Calculated properties

According to PBEsol, the (001) surface plane of IrCo₆Ni₅ in Immm (d_slab = 5.2 Å) has a calculated band gap of 0.00 eV.
According to LDA, a neutral vacancy on the Ba sublattice (V_Ba) in Ba₄SrB₃N₆ in Im3̄m (relative to the pure elements, supercell of 28 atoms) has a defect formation energy of 0.71 eV.
At the HSE06 level, the (100) surface plane of Mg₂LaPd in Cmcm (d_slab = 10.7 Å) shows a density of states within about 0.2 eV of the Fermi level of 0.637 states/eV per atom.
According to LDA, Hf₃Co₂Ga₄ in P3 has a density of states within about 0.4 eV of the Fermi level of 0.523 states/eV per atom.
At the vdW-DF-cx level, Ta substituting for Hf (6-fold site) in Hf2Rh in Fd-3m (1 in 16) shows a density of states within about 0.4 eV of the Fermi level of 0.950 states/eV per atom.
According to PBEsol, Ca₆Cu₂Au in P3̄1m has a density of states within about 0.4 eV of the Fermi level of 0.647 states/eV per atom.
At the HSE06 level, a neutral As interstitial in InGa5P5As in Cm (36-atom cell) shows a calculated widest gap near the Fermi level of 0.694 eV and a calculated gap between filled and empty levels of 0.000 eV.
At the HSE06 level, a neutral N interstitial defect (Nᵢ) in PdZn₃ in C2/m (Pd-rich environment, 32 atoms per supercell) (remark: doubtful: it includes the strain energy of another functional's geometry) shows a defect formation energy of 2.27 eV.
At the r2SCAN+rVV10 level, a neutral Co vacancy (site 2 of 2) in Co4PtNi3 in Pmma (32-atom cell, from the pure elements) (remark: doubtful: it includes the strain energy of another functional's geometry) shows a defect formation energy of 1.70 eV.
According to optB88-vdW, Ba2Ca7 in P-31m has a density of states within about 0.4 eV of the Fermi level of 1.401 states/eV per atom.
According to PBEsol+D3, the (112̄0) surface plane of InGa₄Bi in P6/mmm (d_slab = 9.5 Å) (remark: doubtful) has a density of states within about 0.2 eV of the Fermi level of 0.377 states/eV per atom.
According to HSE06, SrHOI in P6₃mc has a lattice constant a of 4.274 Å and a lattice constant c of 11.59 Å.
According to r²SCAN, the (110) surface plane of Tl₂TiCl₂Br₄ in C2/m (d_slab = 11.5 Å) has a surface energy of 0.07 J/m².
At the r²SCAN level, Ag-site Zn (Zn_Ag) in AgCu₆ in R3̄ (1/4 substitution) shows a substitution energy of -0.71 eV.
According to r²SCAN, Cr-site Sn (Sn_Cr) (next to 4 Cr and 4 Ti) in TiCr₂Mn in F4̄3m (1/16 substitution) has a density of states within about 0.4 eV of the Fermi level of 0.741 states/eV per atom.
According to r²SCAN, a neutral C interstitial defect (Cᵢ) in Ca₃MgPd₈ in Cm (calculated in a cell of 36 atoms) has a largest shift of a host atom of 0.492 Å.